Computed values

r2SCAN run on an O vacancy with added 2 H near the interface of amorphous Al2O3 on amorphous InGa3Zn2O8, 0.3 Å into the amorphous InGa3Zn2O8 from interface 1 (remark: one site in one model; shallow levels aren't counted; the passivant doesn't stay bonded at the defect; a nearby site is lower; a lower state of another sort isn't counted; includes a wider rearrangement of the stack; its depth differs with its charge) finished: stable charge state q at EF = EV (amorphous InGa3Zn2O8) = 4 e, charge state of lowest formation energy at the conduction band minimum of amorphous InGa3Zn2O8 = 2 e
r2SCAN run on near-interfacial V_O defect containing 2 added H atoms, a-HfO2 on a-InGa3Zn2O8, 6.3 Å from interface 1 on the amorphous InGa3Zn2O8 side (remark: one site in one model; shallow levels aren't counted; the passivant doesn't stay bonded at the defect; a nearby site is lower; a lower state of another sort isn't counted; the defect moves or rebonds away from this site; includes a wider rearrangement of the stack) finished: stable charge state q at EF = EV (amorphous InGa3Zn2O8) = 4 e, charge state of lowest formation energy at the conduction band minimum of amorphous InGa3Zn2O8 = 2 e